{"formula": "polar orthorhombic HfO2", "sg": "Pca21", "case": "complex of H at an interstitial site and a Hf vacancy defect", "xc": "hybrid DFT (HSE06)", "remark": "v_Hf(-4) may not be converged; v_Hf can rearrange into a lower defect", "association energy for Vac_Hf (q = -4) + H_i (q = +1) -> (Vac_Hf-H_i) (q = -3) (positive = bound) [eV]": 2.46}